Simulation summary

crystal, symmetry, functional, remark, energy of mixing from Ba5Nb4O15 and Sr5Nb4O15 in the P-3m1 structure [meV/atom]
Ba2Sr3Nb4O15, "P3m1, no. 156", N12, doubtful: it includes the strain energy of another functional's geometry, 3.634